DFT results

Formula, System, Method, Remark, Gibbs energy of the product complex relative to the separated reactants (25 °C) [kJ/mol]
Si–N bond cleavage by aqueous OH⁻ in the silicon nitride cluster model Si(NH2)2F-NHSiH3, "associative pathway, 3 additional explicit waters, etchant concentration 1 mol/L", r²SCAN-D4/SMD//B3LYP-D4, this method missed its lab check, -31.8
breaking of the B–F bond of [B(OH)3-F]⁻(aq) by a water molecule with the aid of HF, "dissociative mechanism, 3 additional explicit waters, etchant concentration 1 mol/L", ωB97M-V/C-PCM//B3LYP-D4, this method missed its lab check, 23.3
the aqueous cleavage of the Si-O bond of Si(OH)3-OHf(OH)3 (a cluster model of a silicate of Hf) by HF, "3 further explicit waters, etchant at 1 mol/L, associative path", ωB97M-V/C-PCM//B3LYP-D4, "this method missed its lab check; includes the metal's uptake of water; the metal may hold too few waters; forms with a further bridge, which can be much lower, were left out", -57.8
water-induced Si–Si bond scission in the Si(SiH3)2(OH)-SiH3 cluster model of silicon in aqueous solution, "4 additional explicit water molecules, pure water, associative mechanism", ωB97M-V/SMD//B3LYP-D4, this method missed its lab check, -72.7
cleavage of the Si–Si bond in the Si cluster model Si(SiH3)(OH)2-SiH3 by aqueous NH2O⁻, "associative pathway, 3 additional explicit waters, etchant concentration 1 mol/L", r²SCAN-D4/SMD//B3LYP-D4, this method missed its lab check, -113.2
aqueous-phase Si–N bond cleavage by H2O in the silicon nitride model cluster Si(NH2)2F-NHSiH3, "no further explicit waters, etchant at 1 mol/L, associative path", PBE0-D3(BJ)/SMD//B3LYP-D4, this method missed its lab check, -24.5
NH3-assisted hydrolysis of the Si–N bond in the silicon nitride cluster model SiF3-NHSiH3 in aqueous solution, "associative pathway, 3 additional explicit waters, etchant concentration 1 mol/L", r²SCAN-D4/SMD//B3LYP-D4, this method missed its lab check, -70.4
aqueous-phase H3PO4 attack cleaving the Si–O linkage of a SiF3-OB(OH)2 cluster representing borosilicate glass, "associative pathway, 3 additional explicit waters, etchant concentration 1 mol/L", ωB97M-V/SMD//B3LYP-D4, this method missed its lab check, 16.5